DFT results

Within r2SCAN on r2SCAN+rVV10 geometries, a freestanding ZrO2 membrane with (101) faces and 6 cation layers, derived from the tetragonal P42/nmc polymorph (indexed on a 3.6 × 3.6 × 5.2 Å cell, bare, doped with 1 Zn for Zr and 1 O vacancy per 45 Å² cell, dopants in the outermost cation layer) (remark: the same calculation in r2SCAN+rVV10 missed its lab check; the doped film is only metastable; the doped film is only metastable with the dopants in the middle; includes a rearrangement of a face with the dopants in the middle) is found to have a dopant segregation energy referenced to the mid-film site, negative when segregation is favored of -1.301 eV per Zn.